Calculated properties

ZrTiSn$_2$S$_4$Se$_4$, nanosheet by PBEsol (remark: doubtful) → work function 5.7 eV